Computed values

Task: estimate the hybrid DFT (HSE06) result for Sn on Si's site next to interstitial H in diamond cubic Si (Fd-3m) (charge 0, spin 1/2, about C3v symmetry, nucleus: Si with 4 Si at 2.34 to 2.37 Å and 1 H at 2.49 Å, 5.85 Å from the atom with the most spin, mean of 3 alike) (remark: this charge is never the stable one; sensitive to the k-mesh; the isotropic part lacks core polarization).
Answer: eigenvalue of A(²⁹Si) closest to zero 1.77 MHz, ²⁹Si A-tensor principal component of second-largest magnitude 2.15 MHz and ²⁹Si HF tensor principal value Aii (largest in magnitude) -6.96 MHz

Q: What does hybrid DFT (HSE06) give for O_i–Vac_Si in beta-silicon nitride (charge +3, spin 1/2, about C1 symmetry, nucleus: Si with 4 N at 1.71 to 1.77 Å, 2.68 Å from the atom with the most spin) (remark: the isotropic part lacks core polarization)?
A: The eigenvalue of A(²⁹Si) closest to zero is -30.9 MHz, the ²⁹Si A-tensor principal component of second-largest magnitude is -31.8 MHz and the ²⁹Si HF tensor principal value Aii (largest in magnitude) is -43.0 MHz.